Calculated properties

According to r2SCAN+SOC, the (100) surface plane of Ta-Mo compound Ta₃Mo (I4/mmm, No. 139) (4.6 Å slab) has a density of states within about 0.2 eV of the Fermi energy of 1.352 states/eV per atom.
At the r²SCAN level, the (100) surface plane of Rh-Ga compound RhGa₃ (P4₂/mnm, No. 136) (12.9 Å slab) shows a density of states within about 0.2 eV of the Fermi energy of 0.356 states/eV per atom.
At the HISS level, the Pd-Au-Zn compound PdAu₂Zn₂ (R3̄m, No. 166) shows a density of states within about 0.2 eV of the Fermi energy of 0.177 states/eV per atom.
According to HISS, the (100) surface plane of iron germanide Fe₂Ge (I4/mmm, No. 139) (7.6 Å slab) has a density of states within about 0.2 eV of the Fermi energy of 0.216 states/eV per atom, an electron spin polarization in an energy window around EF of -10.35 % and a largest atomic spin magnetic moment of 3.136 Bohr magnetons.
At the HISS level, the (0001) surface plane of Fe-Ga compound Fe₆Ga (R3̄m, No. 166) (11.4 Å slab) (remark: doubtful: the cells may be in different spin or electronic states, so their differences needn't come from the stated change) shows a density of states within about 0.2 eV of the Fermi energy of 0.247 states/eV per atom, an electron spin polarization in an energy window around EF of -7.08 % and a largest atomic spin magnetic moment of 3.381 Bohr magnetons.
At the rVV10+SOC level, the (001) surface plane of niobium vanadium boride NbVB (I4/mmm, No. 139) (6.5 Å slab) shows a density of states within about 0.2 eV of the Fermi energy of 0.747 states/eV per atom.
According to HSE12s, the (11-20) surface of Hf2Ni3CuAl2 (P3m1) (10.2 Å film) has a density of states within about 0.2 eV of the Fermi energy of 0.517 states/eV per atom.
At the HSE06 level, the (101) surface plane of Y-Cu-Ga compound Y₅CuGa₄ (P4/mmm, No. 123) (3.4 Å slab) shows a density of states within about 0.2 eV of the Fermi energy of 0.838 states/eV per atom.
At the r²SCAN level, a sheet of TaMoS2Se2 (P2/m) (2 layers) shows a density of states within about 0.2 eV of the Fermi energy of 0.482 states/eV per atom.
According to optPBE-vdW, the (001) surface of Hf5C4N (I4/m) (4.6 Å film) has a density of states within about 0.2 eV of the Fermi energy of 0.316 states/eV per atom.
According to r2SCAN+SOC, the (001) surface plane of hafnium zirconium carbide Hf₂Zr₂C₃ (P1̄, No. 2) (5.6 Å slab) has a density of states within about 0.2 eV of the Fermi energy of 0.719 states/eV per atom.
At the r2SCAN+rVV10 level, the scandium niobium carbide ScNbC₂ (P6₃/mmc, No. 194) shows a density of states within about 0.2 eV of the Fermi energy of 0.170 states/eV per atom.
According to r²SCAN, an epsilon′-iron monohydride(112̄0) slab (6.5 Å slab) has a density of states within about 0.2 eV of the Fermi energy of 0.325 states/eV per atom, an electron spin polarization in an energy window around EF of -51.77 % and a largest atomic spin magnetic moment of 2.718 Bohr magnetons.
According to SOGGA, the Sc-Au-Ga compound Sc₄AuGa₃ (P4/mmm, No. 123) has a density of states within about 0.2 eV of the Fermi energy of 0.736 states/eV per atom.
According to HSE06, the (101̄1) surface plane of Ta-Cr compound Ta₇Cr₆ (R3̄m, No. 166) (8.4 Å slab) has a density of states within about 0.2 eV of the Fermi energy of 0.685 states/eV per atom.
At the PBEsol level, a (110) film of Ti-Co-Cu compound Ti₃Co₂Cu (~8 Å thick, outermost Co replaced by Ru) shows a density of states within about 0.2 eV of the Fermi energy of 0.925 states/eV per atom.
According to PBEsol, the (101) surface plane of titanium antimonide Ti₅Sb₃ (I4/mcm, No. 140) (12.0 Å slab) has a density of states within about 0.2 eV of the Fermi energy of 1.060 states/eV per atom.
According to r²SCAN, the (100) surface plane of Zr-Ni-Cu compound Zr₄NiCu (I422, No. 97) (6.5 Å slab) has a density of states within about 0.2 eV of the Fermi energy of 1.117 states/eV per atom.
According to r2SCAN+D3(BJ), the (010) surface plane of Ag-Sn compound Ag₅Sn (Cmmm, No. 65) (18.1 Å slab) has a density of states within about 0.2 eV of the Fermi energy of 0.343 states/eV per atom.
At the HSE06 level, the (112̄0) surface plane of Fe-Co-Ni compound FeCo₂Ni (R3m, No. 160) (6.2 Å slab) (remark: doubtful: the run may have ended in a false, metastable or unconverged electronic or spin state) shows a density of states within about 0.2 eV of the Fermi energy of 0.184 states/eV per atom, an electron spin polarization in an energy window around EF of 25.37 % and a largest atomic spin magnetic moment of 3.319 Bohr magnetons.
At the optB88-vdW level, the (111) surface of AuAg3In8 (Pm-3m) (11.4 Å film) (remark: doubtful) shows a density of states within about 0.2 eV of the Fermi energy of 0.311 states/eV per atom.
According to r2SCAN+D4, AsP (P2₁/m, No. 11) has a density of states within about 0.2 eV of the Fermi energy of 0.059 states/eV per atom.
According to HSE06, AlNb₄GeC₂ (P6̄m2, No. 187) has a density of states within about 0.2 eV of the Fermi energy of 0.264 states/eV per atom.
According to HISS, the (11-20) surface of Ba4Zn2In (R-3m) (8.6 Å film) has a density of states within about 0.2 eV of the Fermi energy of 0.713 states/eV per atom.
At the r2SCAN+SOC level, the Ti-Cu-Ga compound Ti₄CuGa₅ (P4/m, No. 83) shows a density of states within about 0.2 eV of the Fermi energy of 0.568 states/eV per atom.
According to r²SCAN, the (001) surface of WIr2Al8 (Immm) (5.5 Å film) has a density of states within about 0.2 eV of the Fermi energy of 0.546 states/eV per atom.
According to rVV10, a sheet of NbSiSe (P4/nmm) (1 layer) has a density of states within about 0.2 eV of the Fermi energy of 0.425 states/eV per atom.
According to PBEsol, the (100) surface plane of thorium gold silicide ThAu₂Si₂ (I4/mmm, No. 139) (4.3 Å slab) has a density of states within about 0.2 eV of the Fermi energy of 0.527 states/eV per atom.
At the r2SCAN+SOC level, the (110) surface plane of Mg-Ir-Co-Al compound MgIrCoAl (F4̄3m, No. 216) (4.2 Å slab) shows a density of states within about 0.2 eV of the Fermi energy of 0.525 states/eV per atom, a largest atomic spin magnetic moment of 1.854 Bohr magnetons and a largest absolute orbital contribution to an atom's magnetic moment of 0.073 Bohr magnetons.
According to HSE06+D3(BJ), a sheet of Hf3SnSe6Te2 (Cm) (2 layers) has a density of states within about 0.2 eV of the Fermi energy of 0.082 states/eV per atom.
According to vdW-DF-cx, the (001) surface plane of scandium titanium silicide ScTiSi (P4/nmm, No. 129) (21.5 Å slab) has a density of states within about 0.2 eV of the Fermi energy of 0.826 states/eV per atom.
At the LDA level, the (101) surface plane of Zr-Ta-Al compound ZrTa₂Al₄ (I4/mmm, No. 139) (4.2 Å slab) shows a density of states within about 0.2 eV of the Fermi energy of 0.929 states/eV per atom.